Calculated properties

- reaction Cu(hfac)(vtms)* → Cu(hfac)* + vtms* on Al-terminated θ-CuAl2(001) precovered with 1.6 hfac per nm², 1.83 nm² cell, hfac: hexafluoroacetylacetonate, vtms: vinyltrimethylsilane, SiC5H12: rev-vdW-DF2 (remark: this method missed its lab check on clean surfaces' barriers; the surface itself rearranges; the layer rearranges into a higher form than its reference, and a lower one may exist; it binds differently on the clean surface; the clean surface's value is doubtful; further bonds break past the saddle) transition-state energy relative to that on the clean surface, both referenced to the gas phase 0.83 eV